Simulation summary

r²SCAN run on InTh (space group Cmcm, #63) (remark: the magnetic order is undecided) finished: largest atomic moment = 0.12 μB, magnetisation = 0.06 T, size of the spin polarisation at Fermi level = 32 %, lead of parallel spins over the best other order = 3 meV per magnetic atom
r²SCAN run on BNReTh (space group P4/nmm, #129) (remark: the magnetic order is undecided) finished: largest atomic moment = 0.24 μB, magnetisation = 0.08 T, size of the spin polarisation at Fermi level = 8 %, lead of parallel spins over the best other order = -1 meV per magnetic atom
r²SCAN run on C2NiYb (space group Amm2, #38) (remark: the magnetic order is undecided) finished: largest atomic moment = 0.33 μB, magnetisation = 0.09 T, size of the spin polarisation at Fermi level = 83 %, lead of parallel spins over the best other order = 0.0 meV per magnetic atom
r²SCAN run on FeIrV6 (space group Pm-3, #200) finished: largest atomic moment = 1.97 μB, magnetisation = 0.00 T, size of the spin polarisation at Fermi level = 0.0 %, lead of parallel spins over the best other order = -70 meV per magnetic atom